Simulation summary

the aqueous cleavage of the Si-O bond of Si(OH)2-O in the ring Si(OH)2O(SiH2O)3 (a cluster model of SiO2) by H2F3⁻, 3 further explicit waters, etchant at 1 mol/L, associative path by ωB97M-V/SMD//B3LYP-D4 (remark: this method missed its lab check) -> gas-phase electronic energy term in the Gibbs free energy barrier ΔG‡ at 25 °C -98.4 kJ/mol, continuum solvation term of the activation Gibbs energy ΔG‡ at 25 °C 59.6 kJ/mol, ZPE part of the Gibbs barrier (25 °C) 13.3 kJ/mol, thermal enthalpy contribution to the Gibbs free energy of activation at 25 °C -5.0 kJ/mol, entropic component of the activation free energy (−TΔS, 25 °C) 69.1 kJ/mol
wurtzite AlN alloyed with Zn and Zr at 8.33% and 8.33% of the cation sites, respectively, (0001) film, equibiaxial strain +3%, one SQS realization (Al40Zn4Zr4N48), lowest unconstrained path found for polarization switching in 48 f.u. by r2SCAN+rVV10 (remark: not checked against measurements) -> ΔE_sw (switching barrier) 67.5 meV per formula unit
AlHI adsorbed on Al/Cu-terminated θ-CuAl2(101) by r2SCAN+rVV10//rev-vdW-DF2 (remark: the same calculation in rev-vdW-DF2 missed its lab check) -> E_f relative to Al(s) and HI(g) -1.69 eV
grain boundary diffusion of P along the Σ3(111)[1-10] symmetric tilt boundary of fcc Rh by RPBE (remark: the same calculation in r2SCAN missed its lab check) -> energy change on segregation from the lowest-energy site in bulk Rh (negative if energetically favourable) -0.08 eV
Zn_In-H complex near the amorphous Al2O3/bixbyite In2O3(001) interface, in the bixbyite In2O3 region, d = 3.9 Å from interface 1 by hybrid DFT (HSE06) (remark: one site in one model; its depth differs with its charge; not checked against measurements) -> dissociation energy for release of a free H atom, defect charge q = 0 in both initial and final states 4.95 eV, energy released on binding a free H atom with the Fermi level in the middle of the band gap of bixbyite In2O3 4.51 eV, E_b vs. free H atom (E_F = E_c of bixbyite In2O3, > 0 if bound) 3.21 eV
a bilayer of PtSSe (S-Pt-Se from the bottom) on GaS in AbbA CaB stacking, sites lettered from the bottom, anions in capitals, strained to a common lattice by rev-vdW-DF2 (remark: not checked against measurements) -> electrostatic potential jump from the vacuum below to the vacuum above 586.1 mV, interlayer shear mode (SM) frequency for rigid layers 16.8 cm⁻¹, layer-breathing mode (LBM) frequency for rigid layers 29.3 cm⁻¹
HF* → F* + H* on D0₂₃-ZrAl3(110), Al termination by optB88-vdW//rev-vdW-DF2 (remark: the same calculation in rev-vdW-DF2 missed its lab check) -> reaction barrier measured from the adsorbed reactant 0.08 eV, transition-state energy relative to the gas-phase reactant -0.20 eV
reaction Hf(CH3)(NH3)Cp2* → Hf(CH3)Cp2* + NH3* on Hf/N-terminated HfN(100) by harmonic transition-state theory on r2SCAN+rVV10//rev-vdW-DF2 (remark: the same calculation in rev-vdW-DF2 missed its lab check on barriers) -> log10 k_f(200 °C) in s⁻¹ 8.9, log10 k_f(300 °C) in s⁻¹ 9.7, log10 k_f(400 °C) in s⁻¹ 10.3, log10 of the reverse rate constant in s⁻¹ at 300 °C, per site at unit coverages -2.3
amorphous multicomponent oxide with In, Ga and Zn cations in a mole ratio of 10:1:1, O atom (bonded to 4 In; 1.88 Å from the defect) at an O vacancy with one H 3.1 Å away (charge -1; as H on metal; the missing O was bonded to 4 In; the metals nearest to the vacant site are In at 1.7 Å, In at 1.9 Å, In at 2.2 Å, In at 3.1 Å and In at 3.7 Å) by LAK on r2SCAN geometries (remark: such values missed their lab check; a learned potential made the glass; it may ionize in a larger cell; metals trap two of the electrons, and in HSE06 such forms are almost never as stable as charge +1) -> nuclear quadrupole coupling constant C_Q of ¹⁷O 2.30 MHz
C in No. 227, Si–C complex (Si_C–C_i), lowest formation energy configuration for each q by DFT (r2SCAN) -> relaxation volume of the defect with charge -2, electron chemical potential at the VBM 19.6 Å3, V_rel (q = -2, E_F = CBM) 18.0 Å3, minimum dE_f/dε over defect orientations for biaxial tensile strain in the (001) plane, q = -2, E_F at the VBM -1236 meV/%, maximum dE_f/dε over defect orientations for biaxial tensile strain in the (001) plane, q = -2, E_F at the VBM -484 meV/%, rate of change of the formation energy with uniaxial-stress tensile strain along [110], q = -2, Fermi energy at the valence band edge, lowest value over orientations -687 meV/%, max. dE_f/dε over orientations (uniaxial stress ∥ [110], tensile ε > 0, q = -2, E_F = E_VBM) -191 meV/%
Ni2Si in Pnma, Ir on Ni's site, the lowest of the inequivalent sites, rich limits set by the pure elements or spontaneous vacancies, ignoring other compounds by PBEsol on r2SCAN geometries (remark: not checked against measurements) -> Ir impurity formation energy in the Ni-rich limit, referenced to bulk Ir 0.16 eV, Ir impurity formation energy in the Si-rich limit, referenced to bulk Ir -0.77 eV
(01-12) surface of α-AlF3 at its hexacoordinate site, ligand transfer F* + Zn(C2H5)2 → C2H5* + ZnF(C2H5), which hands C2H5 to a top Al atom (originally bonded to 6 F), 1.92 nm² surface cell by HSE06-D3(BJ)//r2SCAN+rVV10 (remark: not checked against measurements) -> adsorption energy of the unreacted molecule (negative = exothermic) -1.13 eV, reaction energy ΔE = E(separated products) − E(separated reactants) 0.81 eV
amorphous form of Ga2O3, O atom (bonded to 3 Ga; 3.19 Å from the defect) at an O vacancy (charge +2; the missing O was bonded to 3 Ga; nearest metals Ga at 1.7 Å, Ga at 2.1 Å, Ga at 2.8 Å, Ga at 3.1 Å and Ga at 3.6 Å) by DFT (r2SCAN) (remark: such values missed their lab check; a learned potential made the glass; includes a lasting rearrangement of the glass) -> nuclear quadrupole coupling constant C_Q of ¹⁷O 2.85 MHz, quadrupolar asymmetry 0.42
wurtzite AlN in P63mc, Hf on Al's site next to Sc on Al's site, charge -1, spin 1, about Cs symmetry, nucleus: Hf with 5 N at 2.05 to 2.79 Å, part of the defect and with the most spin by DD-PBE0 on HSE06 geometries (remark: hardly checked against measurements for such a metal; the orbital term is left out, and may be large; the isotropic part lacks core polarization) -> A_iso(¹⁷⁷Hf) 51.0 MHz, ¹⁷⁷Hf dipolar HFC A_dip (A∥ = A_iso + 2A_dip) 6.16 MHz
SiC in No. 186, Na interstitial at a threading edge dislocation, polytype 4H, 1/3⟨11-20⟩(1-100) slip system, ξ = [0001], minimum-energy core among those found, linear defect density of 1 per 10.1 Å by HSE06 on r2SCAN geometries (remark: the same calculation in r2SCAN missed its lab check in Si; the clean core has a lower form, which was corrected for; may not be converged with the cell's size; a better reconstructed core would probably bind less) -> binding energy to the dislocation (positive = attractive) at a Fermi level 0.97 eV above the VBM 5.32 eV, binding energy to the dislocation (positive = attractive) at a Fermi level 1.89 eV above the VBM 6.38 eV
a-Ga-Zn-O (cation ratio Ga:Zn = 5:1), Zn atom (bonded to 4 O and 1 H; to 5 O without the defect; 2.02 Å from the defect) at interstitial H (charge -1; as H on metal; nearest metals Ga at 1.5 Å, Zn at 2.0 Å, Ga at 3.0 Å, Ga at 3.3 Å and Ga at 3.3 Å) by DFT (r2SCAN) (remark: such values missed their lab check; a learned potential made the glass; usually not the lowest form at this charge; includes a lasting rearrangement of the glass) -> ⁶⁷Zn quadrupolar coupling constant C_Q -18.5 MHz, quadrupolar asymmetry 0.61